DFT results

When Ge₄Bi₂TaNbO₁₂ (P1) is calculated with r2SCAN+rVV10 (remark: doubtful: it includes the strain energy of another functional's geometry), the ΔE_mix vs. R3 Ge₂BiNbO₆ and R3 Ge₂BiTaO₆ is 1.822 meV per atom.